Simulation summary

BaSr₂La₃N₃O₃ (No. 8) was studied in HSE06 (remark: doubtful: it includes the strain energy of another functional's geometry), where its excess enthalpy over a mechanical mixture of R3m BaLaNO and R3m SrLaNO equals 3.864 meV/atom.